- amorphous Al2O3, reaction Al-O + H2S → Al-SH + H-O of one molecule with one Al-O bond, at one 1.82 Å bond picked as typical, with the attacked Al bonded to 5 O, and the leaving O to 3 Al at angles of 118° and 132° to the bond, at the transition state: r2SCAN+rVV10 (remark: a learned potential made the glass; other bonds change too; the attacked bond doesn't fully break) net charge on the attacked Al by Bader partitioning 2.51 e, partial charge (Bader) on the leaving O -1.55 e, atoms-in-molecules (AIM) net charge of the molecule's sulfur -0.45 e, partial charge (Bader) on the transferred H 0.34 e